Compound, Case, Method, Remark, Result
zircon-type hafnium silicate, "H_i-Y_Hf associate, charge -1, spin 1/2, about C1 symmetry", r²SCAN on HSE06 geometries, this charge is never the stable one, spin population summed over all H atoms 0.58 electrons; spin population summed over all Hf atoms 0.03 electrons; spin population summed over all O atoms 0.40 electrons; spin population summed over all Si atoms 0.00 electrons; spin population summed over all Y atoms 0.00 electrons
baddeleyite-type hafnium oxide, "H_i-W_Hf associate, charge -1, spin 1, about C1 symmetry", DD-PBE0 on HSE06 geometries, -, spin population summed over all H atoms 0.07 electrons; spin population summed over all Hf atoms 0.07 electrons; spin population summed over all O atoms 0.40 electrons; spin population summed over all W atoms 1.46 electrons
hexagonal lanthanum oxide, "H_i-Y_La associate, charge 0, spin 1/2, about Cs symmetry", PBEsol on HSE06 geometries, this charge is never the stable one, spin population summed over all H atoms 0.54 electrons; spin population summed over all La atoms 0.03 electrons; spin population summed over all O atoms 0.43 electrons; spin population summed over all Y atoms 0.00 electrons